compound; system; method; remark; result
amorphous SiOₓ with x = 1.75 (modelled as Si40O70); reaction Si-O + HBr → Si-Br + H-O of one molecule with one Si-O bond, at one 1.62 Å bond picked as typical, with the attacked Si bonded to 4 O, and the leaving O to 2 Si at an angle of 127° to the bond, in the product; r2SCAN+rVV10; "the glass is a bond-switching model; the attacked bond doesn't fully break"; "distance from the attacked Si to the leaving O 2.02 Å; distance from the attacked Si to the molecule's Br 2.29 Å; distance from the molecule's Br to the transferred H 3.14 Å; distance from the leaving O to the transferred H 0.99 Å"
fluorinated silica glass (SiOF) at 7 at.% F (simulated as Si36F8O68); reaction Si-O + HBr → Si-Br + H-O of one molecule with one Si-O bond, at one 1.59 Å bond picked as typical, with the attacked Si bonded to 1 F and 3 O, and the leaving O to 2 Si at an angle of 153° to the bond, in the product; r2SCAN+rVV10; "the glass is a bond-switching model; the attacked bond doesn't fully break"; "distance from the attacked Si to the leaving O 1.80 Å; distance from the attacked Si to the molecule's Br 2.26 Å; distance from the molecule's Br to the transferred H 3.98 Å; distance from the leaving O to the transferred H 0.98 Å"
porous OSG (SiCOH) network of composition Si27C18O45H54 with three Si atoms for every two methyl groups; reaction Si-O + CH3OH → Si-OCH3 + H-O of one molecule with one Si-O bond, at one 1.61 Å bond picked as typical, with the attacked Si bonded to 4 O, and the leaving O to 2 Si at an angle of 143° to the bond, in the product; r2SCAN+rVV10; the glass is a bond-switching model; "distance from the attacked Si to the leaving O 3.31 Å; distance from the attacked Si to the molecule's O 1.63 Å; distance from the molecule's O to the transferred H 1.84 Å; distance from the leaving O to the transferred H 0.97 Å"
a-SiO2 (normal density, bond-switching model); reaction Si-O + HCl → Si-Cl + H-O of one molecule with one Si-O bond, at one 1.61 Å bond picked as typical, with the attacked Si bonded to 4 O, and the leaving O to 2 Si at an angle of 146° to the bond, in the product; r2SCAN+rVV10; "the glass is a bond-switching model; the attacked bond doesn't fully break"; "distance from the attacked Si to the leaving O 2.09 Å; distance from the attacked Si to the molecule's Cl 2.08 Å; distance from the molecule's Cl to the transferred H 3.52 Å; distance from the leaving O to the transferred H 0.97 Å"
a-Si4O5N2; reaction Si-O + H2 → Si-H + H-O of one molecule with one Si-O bond, at one 1.62 Å bond picked as typical, with the attacked Si bonded to 3 O and 1 N, and the leaving O to 2 Si at an angle of 124° to the bond, in the product; r2SCAN+rVV10; "a learned potential made the glass; the attacked bond doesn't fully break"; "distance from the attacked Si to the leaving O 2.02 Å; distance from the attacked Si to the molecule's attacking H 1.47 Å; distance from the molecule's attacking H to the transferred H 3.06 Å; distance from the leaving O to the transferred H 0.98 Å"
OSG network (SiCOH) of composition Si30C10O55H30 with a third as many CH3 groups as silicon atoms; reaction Si-O + CH3OH → Si-OCH3 + H-O of one molecule with one Si-O bond, at one 1.63 Å bond picked for a low transition state, with the attacked Si bonded to 4 O, and the leaving O to 2 Si at an angle of 126° to the bond, in the product; r2SCAN+rVV10; the glass is a bond-switching model; "distance from the attacked Si to the leaving O 2.73 Å; distance from the attacked Si to the molecule's O 1.64 Å; distance from the molecule's O to the transferred H 1.64 Å; distance from the leaving O to the transferred H 0.98 Å"
a-MgSiO3; reaction Si-O + HCl → Si-Cl + H-O of one molecule with one Si-O bond, at one 1.6 Å bond picked as typical, with the attacked Si bonded to 4 O, and the leaving O to 1 Si and 2 Mg at angles of 103° and 137° to the bond, in the product; r2SCAN+rVV10; "a learned potential made the glass; other bonds change too; the molecule splits at another bond first"; "distance from the attacked Si to the leaving O 4.44 Å; distance from the attacked Si to the molecule's Cl 2.06 Å; distance from the molecule's Cl to the transferred H 6.00 Å; distance from the leaving O to the transferred H 0.97 Å"